DFT results

Task: estimate the DD-RSH-CAM result for a Sb-for-Se substitution in cubic Zn3MgSe4 (P-43m) (alloy with an ordered atomic arrangement).
Answer: distance from the Sb atom to its nearest neighbour, Zn (charge 0) 2.59 Å, displacement of the Sb atom from the lattice site (charge 0) 0.14 Å, distance from the Sb atom to its nearest neighbour, Zn (charge -1) 2.53 Å and displacement of the Sb atom from the lattice site (charge -1) 0.06 Å